Relaxed structures from a DFT study of Hf on Al's site next to interstitial H in LaAlO3 (R-3c)

They can include metastable forms and reference structures, such as a clean host or a free molecule. Learned potentials proposed many of the starting structures, and made any amorphous part.

A periodic cell (Al31HHfLa32O96, charge +1, net moment 1 μB), relaxed in HSE06:
161
Lattice="0 0 -13.0697 0 -12.3752 4.3566 -10.7172 6.1876 4.3566" pbc="T T T"
Al -2.666 -1.539 -10.879
O -0.165 -4.602 -9.862
O -2.826 0.057 -9.87
La -2.66 -4.651 -9.785
O -1.252 -2.123 -9.765
La -5.357 0.024 -9.791
La -0.029 0.001 -9.786
O -1.224 -7.057 -9.743
O -3.932 -2.41 -9.746
O -6.591 2.219 -9.736
Al -2.675 -7.727 -8.71
Al -5.36 -3.091 -8.69
Al -0.001 -3.094 -8.714
Al -8.037 1.55 -8.712
O -1.43 -3.773 -7.672
O -4.141 0.884 -7.701
La -2.681 -10.811 -7.61
O -1.461 -8.682 -7.604
O -2.523 -6.218 -7.581
La -0.015 -6.171 -7.645
O -4.117 -4.037 -7.628
O -5.216 -1.588 -7.558
La -2.675 -1.55 -7.622
O -6.806 0.592 -7.616
O -1.456 0.578 -7.625
La -10.71 3.092 -7.615
O -7.891 3.058 -7.574
La -5.364 3.076 -7.635
O -9.466 5.249 -7.648
Al -5.362 -9.275 -6.526
Al -0.003 -9.272 -6.534
Al -2.676 -4.642 -6.54
Al -10.712 0.003 -6.537
Al -5.353 0.005 -6.536
Al -8.056 4.628 -6.527
O -5.531 -7.695 -5.505
La -2.669 -7.731 -5.455
O -0.115 -7.672 -5.505
La -5.354 -3.099 -5.526
O -8.214 -3.034 -5.537
O -2.814 -3.049 -5.524
O -9.267 -0.563 -5.451
O -3.885 -0.559 -5.476
La -8.038 1.565 -5.454
O -5.492 1.592 -5.502
O -1.228 -10.14 -5.373
O -3.911 -9.851 -5.431
O -9.289 -5.505 -5.4
O -3.913 -5.546 -5.433
O -6.608 -5.222 -5.421
O -1.254 -5.234 -5.425
O -6.575 -0.88 -5.367
O -1.22 -0.869 -5.383
O -9.3 3.719 -5.427
Al -2.679 -10.822 -4.351
Al -5.349 -6.216 -4.372
Al -8.077 -1.534 -4.377
Al -2.655 -1.524 -4.384
Al -5.356 3.093 -4.352
Al -0.01 -6.172 -4.35
O -9.539 -2.19 -3.353
O -4.1 -2.174 -3.432
La -0.002 -9.28 -3.262
O -4.102 -7.187 -3.297
O -1.429 -6.874 -3.323
O -6.794 -6.846 -3.281
O -5.106 -4.753 -3.267
La -8.128 -4.714 -3.282
La -2.601 -4.675 -3.302
O -6.94 -2.526 -3.293
O -1.449 -2.498 -3.265
La -5.359 0.103 -3.313
O -9.467 2.15 -3.285
O -4.099 2.171 -3.278
O -6.78 2.407 -3.316
La -8.053 4.626 -3.265
O -2.516 -9.339 -3.184
O -10.592 -4.68 -3.208
O -7.902 -0.033 -3.187
O -2.543 -0.029 -3.194
O -10.562 4.601 -3.204
Al -0.005 -12.369 -2.171
Al -2.667 -7.741 -2.183
Hf -5.366 -3.069 -2.162
Al -0.003 -3.088 -2.172
Al -8.039 1.583 -2.175
O -5.421 -1.26 -1.252
O -0.162 -10.774 -1.15
O -2.826 -6.126 -1.169
O -8.201 3.174 -1.168
La -2.664 -10.807 -1.095
O -6.617 -8.358 -1.072
O -1.244 -8.313 -1.068
La -5.304 -6.322 -1.064
O -8.3 -6.23 -1.088
O -6.678 -4.33 -1.129
O -9.261 -3.676 -1.095
La -2.618 -1.453 -1.058
O -0.139 -1.497 -1.149
La -8.162 -1.418 -1.085
La -10.707 3.107 -1.093
O -3.927 -8.588 -1.036
O -1.217 -3.965 -1.012
O -3.853 -3.64 -0.969
O -9.305 0.734 -1.027
O -3.896 0.778 -0.988
O -6.629 1.03 -1.036
H -6.62 -2.95 -0.551
Al -8.096 -4.707 0.033
Al -2.647 -4.644 0.034
Al -5.356 0.064 0.017
O -1.427 -9.95 1.044
O -6.789 -0.684 1.02
O -1.431 -0.68 1.038
O -9.484 3.968 1.034
O -5.215 -7.775 1.143
La -2.668 -7.745 1.105
O -6.831 -5.628 1.123
O -1.433 -5.617 1.082
O -9.519 -5.295 1.055
O -4.12 -5.32 1.051
O -4.102 -0.956 1.071
O -9.463 -0.939 1.07
La -8.04 1.561 1.106
O -6.804 3.678 1.086
O -7.879 -3.168 1.152
O -2.503 -3.153 1.211
O -10.595 1.504 1.161
O -5.213 1.508 1.19
La -5.3 -3.091 1.269
Al -2.669 -10.803 2.187
Al -5.365 -6.196 2.186
Al -8.026 -1.55 2.165
O -2.792 -9.206 3.2
O -5.5 -4.598 3.227
O -8.171 0.042 3.205
O -1.244 -11.432 3.278
La -5.346 -9.255 3.282
La -0.008 -9.271 3.262
O -6.582 -7.063 3.345
O -9.277 -6.757 3.283
O -3.919 -6.781 3.277
La -8.043 -4.638 3.271
O -9.277 -2.412 3.306
O -6.594 -2.142 3.28
La -10.702 0.007 3.278
O -9.268 2.505 3.265
La -8.042 4.642 3.265
Al -0.002 -12.372 4.355
Al -8.039 -7.726 4.359
Al -10.713 -3.089 4.354
O -4.127 -8.401 5.394
La -10.71 -6.181 5.441
La -5.363 -6.198 5.446
O -9.468 -4.054 5.416
O -6.789 -3.764 5.406
La -8.048 -1.547 5.438
O -9.484 0.883 5.385
O -7.889 -6.231 5.518
O -10.557 -1.59 5.509
Al -8.043 -4.635 6.534

A periodic cell (Al31HHfLa32O96), relaxed in HSE06:
161
Lattice="0 0 -13.0697 0 -12.3752 4.3566 -10.7172 6.1876 4.3566" pbc="T T T"
Al -2.673 -1.544 -10.886
O -0.141 -4.596 -9.881
O -2.809 0.062 -9.88
La -2.662 -4.651 -9.793
O -1.246 -2.124 -9.777
La -0.03 0.002 -9.787
O -1.21 -7.016 -9.71
O -3.926 -2.4 -9.725
O -6.583 2.245 -9.708
Al -2.668 -7.722 -8.715
Al -5.362 -3.095 -8.685
Al -0.004 -3.099 -8.719
O -1.44 -3.8 -7.711
O -4.147 0.865 -7.725
La -2.676 -10.806 -7.596
O -1.467 -8.677 -7.594
O -2.553 -6.233 -7.561
La -0.012 -6.169 -7.64
O -4.126 -4.039 -7.614
La -2.68 -1.555 -7.627
O -6.814 0.587 -7.615
O -1.462 0.582 -7.616
O -7.914 3.043 -7.564
La -10.714 3.092 -7.618
La -5.367 3.077 -7.634
O -9.475 5.242 -7.641
O -5.237 -1.599 -7.549
Al -5.362 -9.276 -6.527
Al -0.007 -9.276 -6.538
Al -8.04 -4.636 -6.532
Al -2.673 -4.641 -6.545
Al -5.355 0.001 -6.549
Al -8.065 4.615 -6.524
O -2.761 -3.032 -5.561
O -5.497 -7.682 -5.521
O -0.102 -7.668 -5.511
La -5.345 -3.105 -5.482
O -8.179 -3.033 -5.528
O -9.26 -0.574 -5.473
O -3.885 -0.564 -5.486
La -8.039 1.559 -5.454
O -5.469 1.605 -5.532
O -1.224 -10.126 -5.354
O -3.904 -9.85 -5.44
La -2.67 -7.722 -5.45
O -9.276 -5.497 -5.386
O -3.898 -5.519 -5.407
O -6.597 -5.233 -5.439
O -1.241 -5.232 -5.442
O -6.576 -0.864 -5.359
O -1.219 -0.835 -5.351
O -9.295 3.7 -5.413
Al -2.682 -10.822 -4.351
Al -5.349 -6.205 -4.367
Al -8.081 -1.528 -4.371
Al -2.669 -1.534 -4.377
Al -0.018 -6.165 -4.347
O -4.108 -2.27 -3.484
O -9.554 -2.205 -3.373
La -5.352 0.089 -3.352
O -4.113 -7.183 -3.288
O -6.809 -6.871 -3.303
O -1.446 -6.881 -3.348
La -8.103 -4.716 -3.259
O -5.134 -4.738 -3.266
La -2.65 -4.644 -3.293
O -1.449 -2.489 -3.259
O -9.484 2.158 -3.265
O -4.106 2.181 -3.27
O -6.793 2.392 -3.348
La -8.056 4.628 -3.275
O -2.537 -9.346 -3.177
O -10.613 -4.688 -3.204
O -6.95 -2.473 -3.25
O -7.954 -0.027 -3.193
O -2.601 -0.041 -3.166
O -10.59 4.594 -3.196
Al -0.004 -12.369 -2.173
Al -2.667 -7.736 -2.186
Al -0.001 -3.088 -2.174
Al -8.036 1.572 -2.178
Hf -5.431 -3.049 -2.061
O -5.092 -1.123 -1.395
O -0.13 -10.763 -1.167
O -2.801 -6.117 -1.181
O -6.702 -4.451 -1.222
O -0.098 -1.489 -1.167
O -8.167 3.169 -1.174
La -2.66 -10.809 -1.096
O -6.609 -8.364 -1.088
O -1.23 -8.311 -1.086
O -8.339 -6.28 -1.063
La -5.315 -6.301 -1.082
O -9.27 -3.693 -1.11
La -8.177 -1.453 -1.065
La -2.638 -1.45 -1.069
O -6.606 1.007 -1.067
La -10.707 3.107 -1.09
O -3.908 -8.583 -1.019
O -1.212 -3.943 -0.994
O -3.856 -3.658 -0.963
O -9.294 0.751 -0.997
O -3.852 0.933 -0.89
H -6.379 -2.511 -0.526
Al -5.356 -9.279 -0.002
Al -8.066 -4.706 -0.001
Al -2.648 -4.644 0.036
Al -5.324 0.07 -0.008
O -1.437 -9.984 0.999
O -9.516 -5.304 1.041
O -4.114 -5.345 1.049
O -6.789 -0.695 0.975
O -1.436 -0.696 1.016
O -9.488 3.949 1.007
La -2.672 -7.74 1.092
O -6.827 -5.615 1.131
O -1.435 -5.617 1.084
O -7.909 -3.173 1.148
La -10.714 -3.104 1.093
O -4.109 -0.953 1.081
O -9.478 -0.941 1.084
La -8.027 1.555 1.092
O -6.809 3.685 1.098
O -5.239 -7.784 1.153
O -2.515 -3.166 1.226
O -10.615 1.498 1.174
O -5.263 1.492 1.218
La -5.338 -3.118 1.256
Al -2.663 -10.785 2.19
Al -5.364 -6.202 2.188
Al -8.024 -1.552 2.157
O -2.719 -9.154 3.15
O -5.491 -4.608 3.238
O -8.14 0.051 3.179
O -1.219 -11.431 3.251
La -5.333 -9.264 3.272
La -0.005 -9.268 3.265
O -9.272 -6.769 3.269
O -3.915 -6.784 3.275
La -8.048 -4.643 3.263
O -9.265 -2.394 3.33
O -6.59 -2.147 3.265
La -10.704 0.014 3.266
La -5.358 0.017 3.261
O -9.259 2.5 3.252
La -8.041 4.643 3.265
O -6.58 -7.051 3.358
Al -8.036 -7.731 4.355
Al -10.712 -3.089 4.353
Al -8.036 1.547 4.352
O -4.13 -8.437 5.359
La -10.714 -6.183 5.448
La -5.364 -6.197 5.442
O -9.478 -4.049 5.433
O -6.806 -3.776 5.385
La -8.045 -1.555 5.442
O -9.49 0.858 5.355
O -7.912 -6.238 5.52
O -10.588 -1.605 5.524
Al -10.712 0.002 6.529
Al -10.714 -6.186 8.707

A periodic cell (Al31HHfLa32O96, charge +1, net moment 1 μB), relaxed in DD-r2SCAN (22.6% exact exchange):
161
Lattice="0 0 -13.0462 0 -12.3347 4.3487 -10.6821 6.1673 4.3487" pbc="T T T"
Al -2.658 -1.534 -10.858
Al -5.346 3.087 -10.863
La -2.653 -4.639 -9.767
O -0.122 -4.588 -9.844
O -1.263 -2.15 -9.752
La -5.342 0.02 -9.772
La -0.025 -0.005 -9.77
O -2.779 0.052 -9.845
O -1.241 -6.999 -9.721
O -3.937 -2.373 -9.726
O -6.589 2.246 -9.715
Al -2.669 -7.704 -8.694
Al -5.344 -3.082 -8.675
Al -0.003 -3.085 -8.697
Al -8.012 1.543 -8.696
O -1.411 -3.798 -7.664
O -4.11 0.849 -7.683
La -2.674 -10.775 -7.595
O -1.441 -8.624 -7.589
O -2.561 -6.201 -7.564
La -0.019 -6.15 -7.629
O -4.089 -3.992 -7.61
La -2.666 -1.542 -7.609
O -6.768 0.621 -7.6
O -1.435 0.609 -7.606
O -7.908 3.046 -7.558
La -10.676 3.08 -7.6
La -5.346 3.067 -7.617
O -9.423 5.26 -7.628
O -5.241 -1.583 -7.546
Al -0.006 -9.244 -6.521
Al -2.669 -4.627 -6.528
Al -5.338 0.004 -6.523
Al -0.007 0.004 -6.515
Al -8.03 4.612 -6.514
O -5.469 -7.672 -5.495
O -0.086 -7.651 -5.489
La -5.34 -3.093 -5.515
O -8.144 -3.031 -5.517
O -2.758 -3.038 -5.516
O -3.894 -0.593 -5.465
O -5.44 1.585 -5.489
O -1.242 -10.082 -5.364
O -3.917 -9.855 -5.424
La -2.667 -7.71 -5.442
O -9.277 -5.458 -5.388
O -3.918 -5.49 -5.415
O -1.266 -5.251 -5.419
O -6.604 -5.242 -5.417
O -6.574 -0.846 -5.357
O -1.236 -0.829 -5.368
O -9.257 -0.598 -5.445
La -8.018 1.554 -5.442
O -9.285 3.741 -5.409
Al -5.334 -6.198 -4.365
Al -8.053 -1.528 -4.369
Al -2.647 -1.52 -4.375
Al -2.671 -10.789 -4.342
Al -0.015 -6.152 -4.34
Al -5.341 3.082 -4.344
O -4.064 -2.213 -3.431
La -0.002 -9.252 -3.255
O -4.076 -7.131 -3.286
O -6.76 -6.86 -3.281
O -1.412 -6.878 -3.315
La -8.1 -4.693 -3.277
O -5.144 -4.741 -3.261
La -2.601 -4.658 -3.293
O -6.902 -2.475 -3.278
O -1.427 -2.458 -3.256
O -9.492 -2.214 -3.343
La -5.34 0.101 -3.304
O -9.424 2.176 -3.272
O -4.075 2.191 -3.267
O -6.745 2.372 -3.311
La -8.029 4.614 -3.257
O -2.548 -9.306 -3.184
O -10.591 -4.664 -3.204
O -7.921 -0.027 -3.189
O -2.583 -0.032 -3.185
O -10.573 4.584 -3.197
Al -2.662 -7.717 -2.177
Hf -5.348 -3.06 -2.158
Al -0.003 -3.08 -2.167
Al -8.015 1.576 -2.172
O -2.784 -6.113 -1.16
O -5.336 -1.267 -1.237
O -8.133 3.154 -1.158
La -2.657 -10.778 -1.092
O -0.117 -10.741 -1.147
O -6.608 -8.358 -1.074
O -1.257 -8.321 -1.07
La -5.298 -6.295 -1.06
O -8.228 -6.208 -1.088
O -6.666 -4.279 -1.109
O -9.25 -3.697 -1.095
La -2.609 -1.459 -1.054
O -0.1 -1.495 -1.144
La -8.144 -1.41 -1.084
La -10.675 3.095 -1.089
O -3.929 -8.538 -1.032
O -1.233 -3.922 -1.01
O -3.854 -3.672 -0.973
O -9.293 0.755 -1.025
O -3.903 0.814 -0.979
O -6.623 0.979 -1.046
H -6.603 -2.904 -0.542
Al -8.071 -4.691 0.036
Al -2.639 -4.632 0.035
Al -0.002 0.001 0
Al -5.337 0.06 0.019
O -1.409 -9.956 1.038
O -6.749 -0.719 1.015
O -1.409 -0.708 1.038
O -9.436 3.921 1.033
O -5.238 -7.75 1.14
La -2.66 -7.718 1.102
O -6.793 -5.578 1.126
O -1.414 -5.565 1.085
O -9.471 -5.317 1.05
O -4.09 -5.334 1.051
O -9.421 -0.903 1.074
O -4.072 -0.919 1.08
La -8.013 1.558 1.104
O -6.767 3.7 1.089
O -7.904 -3.157 1.153
O -2.537 -3.139 1.204
O -10.599 1.501 1.156
O -5.245 1.502 1.186
La -5.284 -3.081 1.263
Al -2.663 -10.769 2.185
Al -5.349 -6.177 2.184
Al -8.002 -1.547 2.162
O -2.74 -9.177 3.193
O -5.444 -4.585 3.224
O -8.104 0.041 3.199
O -1.257 -11.427 3.271
La -5.333 -9.23 3.275
La -0.011 -9.243 3.258
O -6.581 -7.01 3.34
O -9.264 -6.773 3.273
O -3.925 -6.794 3.27
La -8.02 -4.626 3.268
O -9.266 -2.369 3.307
O -6.591 -2.17 3.272
La -10.669 0.002 3.271
O -9.256 2.462 3.258
La -8.016 4.622 3.261
Al -10.68 -3.081 4.348
Al -8.014 -7.703 4.352
O -4.098 -8.412 5.381
La -10.676 -6.16 5.434
La -5.346 -6.178 5.436
O -9.423 -4.007 5.414
O -6.752 -3.785 5.395
La -8.023 -1.541 5.429
O -9.436 0.843 5.373
O -7.907 -6.21 5.505
O -10.569 -1.586 5.5
Al -8.018 -4.622 6.523
Al -10.68 0.001 6.521

A periodic cell (Al31HHfLa32O96), relaxed in DD-r2SCAN (22.6% exact exchange):
161
Lattice="0 0 -13.0462 0 -12.3347 4.3487 -10.6821 6.1673 4.3487" pbc="T T T"
Al -2.658 -1.534 -10.871
O -0.105 -4.588 -9.854
O -2.765 0.057 -9.855
La -2.65 -4.633 -9.779
O -1.255 -2.149 -9.766
La -0.02 0 -9.777
O -1.225 -6.969 -9.712
O -3.927 -2.364 -9.721
O -6.579 2.262 -9.711
Al -2.655 -7.694 -8.704
Al -5.338 -3.08 -8.674
O -1.408 -3.803 -7.688
O -4.103 0.844 -7.702
La -2.66 -10.765 -7.593
O -1.435 -8.61 -7.588
O -2.569 -6.2 -7.565
La -0.006 -6.145 -7.63
O -4.085 -3.985 -7.606
O -5.246 -1.581 -7.551
La -2.664 -1.541 -7.618
O -6.764 0.625 -7.608
O -1.429 0.621 -7.607
O -7.91 3.047 -7.569
La -10.673 3.086 -7.609
La -5.341 3.073 -7.624
O -9.419 5.264 -7.63
Al -5.338 -9.242 -6.521
Al -0.003 -9.243 -6.532
Al -2.659 -4.622 -6.537
Al -5.333 0.005 -6.541
Al -8.032 4.604 -6.517
O -5.442 -7.663 -5.502
O -0.076 -7.65 -5.492
La -5.325 -3.092 -5.474
O -8.112 -3.031 -5.507
O -2.717 -3.028 -5.541
O -9.247 -0.608 -5.469
O -3.889 -0.596 -5.478
O -5.417 1.597 -5.516
O -1.235 -10.072 -5.363
O -3.907 -9.852 -5.436
La -2.66 -7.697 -5.444
O -9.264 -5.454 -5.395
O -3.902 -5.477 -5.414
O -6.592 -5.252 -5.439
O -1.252 -5.247 -5.438
O -6.571 -0.833 -5.366
O -1.233 -0.808 -5.362
La -8.01 1.553 -5.449
O -9.28 3.71 -5.421
Al -5.328 -6.181 -4.365
Al -8.049 -1.518 -4.369
Al -2.653 -1.525 -4.373
Al -10.68 3.082 -4.359
Al -2.667 -10.784 -4.35
Al -0.013 -6.142 -4.343
O -4.059 -2.281 -3.463
O -9.494 -2.216 -3.358
O -4.075 -7.116 -3.285
O -6.761 -6.862 -3.291
O -1.414 -6.873 -3.332
La -8.07 -4.689 -3.268
O -5.147 -4.706 -3.284
La -2.638 -4.622 -3.291
O -6.898 -2.418 -3.251
O -1.413 -2.439 -3.259
La -5.327 0.094 -3.34
O -9.428 2.192 -3.261
O -4.069 2.209 -3.27
O -6.746 2.371 -3.335
La -8.022 4.619 -3.271
O -2.553 -9.301 -3.192
O -10.598 -4.66 -3.216
O -7.954 -0.011 -3.209
O -2.612 -0.028 -3.178
O -10.578 4.592 -3.209
Al -2.654 -7.707 -2.186
Al -8.005 1.57 -2.18
Hf -5.409 -3.035 -2.06
O -5.044 -1.127 -1.381
O -0.094 -10.735 -1.155
O -2.76 -6.105 -1.167
O -6.693 -4.415 -1.235
O -0.06 -1.491 -1.157
O -8.101 3.149 -1.16
La -2.649 -10.773 -1.099
O -6.599 -8.364 -1.093
O -1.24 -8.318 -1.09
O -8.278 -6.267 -1.051
La -5.302 -6.272 -1.083
O -9.256 -3.713 -1.113
La -2.613 -1.455 -1.074
La -8.144 -1.445 -1.068
O -6.598 0.962 -1.077
La -10.669 3.099 -1.093
O -3.909 -8.536 -1.034
O -1.229 -3.903 -1.013
O -3.86 -3.685 -0.965
O -9.279 0.765 -1.014
O -3.861 0.954 -0.911
H -6.35 -2.494 -0.532
Al -5.333 -9.245 -0.008
Al -8.036 -4.687 -0.007
Al -2.634 -4.627 0.033
Al -5.299 0.072 -0.013
O -1.405 -9.968 1.005
O -9.455 -5.303 1.049
O -6.737 -0.707 0.986
O -1.402 -0.711 1.021
O -9.426 3.917 1.014
O -5.246 -7.748 1.135
La -2.656 -7.707 1.086
O -6.775 -5.555 1.12
O -1.401 -5.556 1.077
O -4.071 -5.347 1.057
La -10.673 -3.089 1.085
O -7.906 -3.146 1.124
O -9.423 -0.897 1.079
O -4.068 -0.908 1.076
La -7.993 1.557 1.085
O -6.759 3.716 1.091
La -5.314 -3.102 1.245
O -2.532 -3.141 1.205
O -10.602 1.506 1.153
O -5.269 1.503 1.194
Al -7.992 -1.543 2.148
Al -2.65 -10.748 2.181
Al -10.68 -6.157 2.175
Al -5.34 -6.178 2.179
Al -10.675 3.092 2.172
O -1.233 -11.425 3.243
O -2.675 -9.131 3.153
O -5.435 -4.595 3.236
O -8.081 0.045 3.183
La -5.335 0.019 3.249
O -9.246 2.457 3.243
La -5.316 -9.231 3.262
La 0 -9.236 3.253
O -6.579 -6.999 3.332
O -9.258 -6.782 3.257
O -3.919 -6.796 3.265
La -8.017 -4.627 3.251
O -9.251 -2.363 3.306
O -6.584 -2.173 3.255
La -10.666 0.013 3.255
Al -8.004 -7.702 4.342
Al -10.672 -3.076 4.34
Al -8.004 1.545 4.34
O -4.088 -8.425 5.358
La -10.67 -6.156 5.432
La -5.34 -6.17 5.429
O -9.42 -3.993 5.421
O -6.756 -3.784 5.381
La -8.01 -1.543 5.425
O -9.43 0.838 5.355
O -7.914 -6.204 5.491
O -10.579 -1.586 5.494
Al -8.008 -4.618 6.519
Al -10.672 0.006 6.513
La -8.01 -7.707 7.603
Al -10.673 -6.162 8.687

A periodic cell (Al31HHfLa32O96, charge +1, net moment 1 μB), relaxed in r2SCAN:
161
Lattice="0 0 -13.1111 0 -12.3986 4.3704 -10.7375 6.1993 4.3704" pbc="T T T"
Al -2.673 -1.543 -10.912
O -0.145 -4.615 -9.888
O -2.814 0.051 -9.893
O -1.242 -7.056 -9.778
La -2.667 -4.662 -9.815
O -3.952 -2.401 -9.78
O -1.267 -2.15 -9.796
La -5.37 0.02 -9.821
La -0.027 -0.003 -9.818
O -6.619 2.238 -9.772
Al -2.683 -7.744 -8.737
Al -5.372 -3.098 -8.717
Al -0.003 -3.101 -8.74
Al -8.054 1.551 -8.738
La -0.018 -6.184 -7.666
O -4.113 -4.024 -7.65
O -1.421 -3.798 -7.692
O -4.135 0.869 -7.715
La -5.375 3.083 -7.655
O -9.475 5.278 -7.669
La -2.687 -10.832 -7.634
O -1.453 -8.679 -7.629
O -2.551 -6.229 -7.608
O -5.248 -1.589 -7.586
La -2.681 -1.552 -7.646
O -6.807 0.613 -7.64
O -1.446 0.6 -7.648
La -10.732 3.097 -7.638
O -7.928 3.066 -7.601
Al -0.006 -9.293 -6.554
Al -2.683 -4.651 -6.56
Al -5.366 0.003 -6.555
Al -5.374 -9.295 -6.546
Al -0.007 0.004 -6.548
Al -8.072 4.636 -6.547
O -5.521 -7.715 -5.517
La -2.679 -7.749 -5.47
O -0.103 -7.694 -5.514
O -3.935 -5.54 -5.453
La -5.367 -3.107 -5.539
O -2.798 -3.059 -5.536
O -8.209 -3.048 -5.544
O -9.3 -0.589 -5.468
O -3.91 -0.586 -5.489
La -8.058 1.564 -5.47
O -5.486 1.59 -5.512
O -1.246 -10.149 -5.397
O -3.934 -9.894 -5.447
O -9.322 -5.503 -5.422
O -6.635 -5.257 -5.439
O -1.269 -5.268 -5.442
O -6.604 -0.867 -5.39
O -1.238 -0.855 -5.404
O -9.33 3.742 -5.445
Al -2.686 -10.845 -4.364
Al -5.362 -6.23 -4.386
Al -0.014 -6.185 -4.361
Al -8.094 -1.537 -4.391
Al -2.661 -1.529 -4.396
Al -5.368 3.097 -4.365
O -9.544 -2.211 -3.354
O -4.089 -2.202 -3.434
La -0.003 -9.3 -3.272
O -4.101 -7.179 -3.306
O -6.798 -6.876 -3.288
O -1.422 -6.899 -3.325
O -5.145 -4.76 -3.285
La -8.141 -4.718 -3.295
La -2.613 -4.681 -3.309
O -6.938 -2.502 -3.303
O -1.439 -2.482 -3.275
La -5.369 0.099 -3.319
O -9.476 2.174 -3.293
O -4.099 2.191 -3.286
O -6.783 2.398 -3.32
La -8.069 4.637 -3.273
O -2.542 -9.353 -3.201
O -10.63 -4.686 -3.224
O -7.939 -0.028 -3.205
O -2.572 -0.029 -3.207
O -10.604 4.612 -3.218
Al -2.675 -7.757 -2.188
Hf -5.378 -3.079 -2.168
Al -0.004 -3.096 -2.178
Al -8.056 1.583 -2.182
O -2.816 -6.146 -1.163
O -5.4 -1.275 -1.241
O -8.198 3.17 -1.162
La -2.672 -10.833 -1.098
O -0.142 -10.8 -1.148
O -6.64 -8.393 -1.076
O -1.26 -8.352 -1.072
La -5.324 -6.327 -1.066
O -8.292 -6.245 -1.087
O -6.705 -4.318 -1.133
O -9.296 -3.707 -1.097
La -2.626 -1.467 -1.061
O -0.121 -1.506 -1.146
La -8.182 -1.423 -1.088
La -10.73 3.11 -1.095
O -3.947 -8.596 -1.043
O -1.236 -3.959 -1.023
O -3.874 -3.68 -0.973
O -9.336 0.742 -1.036
O -3.919 0.793 -0.995
O -6.653 1.002 -1.044
H -6.62 -2.907 -0.54
Al -8.111 -4.714 0.033
Al -2.653 -4.657 0.035
Al -0.003 0.001 0
Al -5.367 0.062 0.021
O -6.789 -0.702 1.03
O -1.422 -0.697 1.048
O -9.489 3.959 1.044
O -1.42 -9.988 1.052
O -5.246 -7.788 1.143
La -2.674 -7.759 1.108
O -6.83 -5.616 1.126
O -1.424 -5.606 1.086
O -9.523 -5.324 1.064
O -4.113 -5.348 1.063
O -7.92 -3.168 1.15
O -9.473 -0.919 1.076
O -4.099 -0.937 1.079
La -8.056 1.565 1.11
O -6.806 3.706 1.091
O -2.53 -3.154 1.207
O -10.634 1.511 1.158
O -5.246 1.514 1.189
La -5.312 -3.1 1.269
Al -2.676 -10.826 2.195
Al -5.376 -6.209 2.195
Al -8.044 -1.554 2.173
O -2.778 -9.23 3.215
O -5.492 -4.612 3.243
O -8.168 0.037 3.221
O -1.26 -11.476 3.289
La -5.36 -9.277 3.292
La -0.011 -9.291 3.274
O -6.611 -7.063 3.349
O -9.308 -6.795 3.294
O -3.941 -6.818 3.289
La -8.061 -4.65 3.283
O -9.309 -2.402 3.313
O -6.622 -2.171 3.292
La -10.725 0.003 3.288
O -9.301 2.486 3.277
La -8.059 4.647 3.277
Al -8.056 -7.743 4.374
Al -10.736 -3.097 4.369
O -4.123 -8.436 5.417
O -9.475 -4.041 5.436
O -6.791 -3.789 5.429
O -9.489 0.867 5.408
La -10.732 -6.192 5.461
O -7.926 -6.24 5.53
La -5.374 -6.21 5.464
O -10.6 -1.591 5.522
La -8.064 -1.55 5.456
Al -8.06 -4.646 6.555
Al -10.734 0.001 6.554
